Simulation summary

| Compound | Symmetry | System | Theory | Remark | Result |
|---|---|---|---|---|---|
| wurtzite AlN | P63mc | S on N's site next to a vacancy of N, charge 0 | r2SCAN | such values missed their lab check, which had only other elements | initial-state Al 2p binding-energy shift from the perfect crystal (one atom 3.4 Å from the defect's centre) -0.08 eV; initial-state Al 2p binding-energy shift from the perfect crystal (one atom 3.5 Å from the defect's centre) 0.12 eV; initial-state Al 2p binding-energy shift from the perfect crystal (one atom 3.6 Å from the defect's centre) 0.38 eV |
| alpha-Al2O3 | No. 167 | substitutional C impurity at the Al site neighboring a vacant O site, charge +1 | r2SCAN | such values missed their lab check, which had only other elements | initial-state Al 2p binding-energy shift from the perfect crystal (one atom 2.4 Å from the defect's centre) 0.89 eV; initial-state Al 2p binding-energy shift from the perfect crystal (one atom 2.5 Å from the defect's centre, the lower in value of 2 sorts there) 0.29 eV; initial-state Al 2p binding-energy shift from the perfect crystal (one atom 2.5 Å from the defect's centre, the higher in value of 2 sorts there) 0.67 eV |